DFT results

formula & space group & system & theory & remark & result \\
\hline
β-Ga2O3 & C2/m & interstitial C, net spin 1 μB at charge +3 and 0 μB at charge +2, in a metastable form at charge +2 & HISS & one charge is never the lowest (negative U); a lower electronic state was found; one vibration describes it poorly; such values missed their lab check & Huang–Rhys factor in charge state +3, starting from the geometry of charge state +2 70; ħω_eff, charge state q = +3, along the +3/+2 configuration coordinate 32 meV; Huang–Rhys factor in charge state +2, starting from the geometry of charge state +3 59; ħω_eff, charge state q = +2, along the +3/+2 configuration coordinate 39 meV \\
β-Si3N4 & P6_3/m & Nb dopant on a Si site (NbSi), net spin 1 μB at charge -2 and 0 μB at charge -3 & HISS & one charge is never the lowest (negative U); one vibration describes it poorly; such values missed their lab check & Huang–Rhys factor in charge state -2, starting from the geometry of charge state -3 39; ħω_eff, charge state q = -2, along the -2/-3 configuration coordinate 53 meV; Huang–Rhys factor in charge state -3, starting from the geometry of charge state -2 19; ħω_eff, charge state q = -3, along the -2/-3 configuration coordinate 43 meV \\
quartz (SiO2) & P3_221 & interstitial Si (Si(i)), net spin 0 μB at charge +2 and 1 μB at charge +1, in a metastable form at charge +2 & HISS & one vibration describes it poorly; such values missed their lab check & Huang–Rhys factor in charge state +2, starting from the geometry of charge state +1 69; ħω_eff, charge state q = +2, along the +2/+1 configuration coordinate 34 meV; Huang–Rhys factor in charge state +1, starting from the geometry of charge state +2 120; ħω_eff, charge state q = +1, along the +2/+1 configuration coordinate 20 meV; emission FWHM at 0 K for hole capture in charge state +1 0.54 eV \\
hexagonal GaN & - & Au interstitial (Au(i)), net spin 0 μB at charge +1 and 1 μB at charge 0, in a metastable form at charge +1 & HSE06 & one vibration describes it poorly; such values missed their lab check & Huang–Rhys factor in charge state +1, starting from the geometry of charge state 0 53; ħω_eff, charge state q = +1, along the +1/0 configuration coordinate 14 meV; ħω_eff, charge state q = 0, along the +1/0 configuration coordinate 21 meV; emission FWHM at 0 K for hole capture in charge state 0 0.34 eV \\
m-HfO2 & - & Si dopant on a Hf site (SiHf), net spin 0 μB at charge 0 and 1 μB at charge -1, in a metastable form at charge 0 & r2SCAN & one vibration describes it poorly; such values missed their lab check & Huang–Rhys factor in charge state 0, starting from the geometry of charge state -1 46; ħω_eff, charge state q = 0, along the 0/-1 configuration coordinate 39 meV; ħω_eff, charge state q = -1, along the 0/-1 configuration coordinate 29 meV \\
diamond cubic Si & - & Sn–Si defect pair (Sn(Si)–Si(i)), net spin 1 μB at charge +1 and 0 μB at charge 0, in a metastable form at charge +1 & r2SCAN & one charge is never the lowest (negative U); it has rearranged away from the named sites; the pair isn't bound at some charges; one vibration describes it poorly; such values missed their lab check & Huang–Rhys factor in charge state +1, starting from the geometry of charge state 0 19; ħω_eff, charge state q = +1, along the +1/0 configuration coordinate 32 meV; Huang–Rhys factor in charge state 0, starting from the geometry of charge state +1 2.6; ħω_eff, charge state q = 0, along the +1/0 configuration coordinate 20 meV \\
InGaZnO4 (indium gallium zinc oxide) & P2/m & Sn–vacancy defect pair (SnGa–VO), with its cations ordered, on the O site with 1 Ga + 3 In neighbours at a mean 2.15 Å, net spin 0 μB at charge +3 and 1 μB at charge +2, in a metastable form at charge +2 & DD-r2SCAN & one charge is never the lowest (negative U); the pair isn't bound at some charges; one vibration describes it poorly; from an extrapolated curve; such values missed their lab check & Huang–Rhys factor in charge state +2, starting from the geometry of charge state +3 61 \\
alpha-Al2O3 & R-3c & Hf on Al's site, net spin 1 μB at charge 0 and 0 μB at charge -1 & HSE06 & one vibration describes it poorly; from an extrapolated curve; such values missed their lab check & Huang–Rhys factor in charge state -1, starting from the geometry of charge state 0 39 \\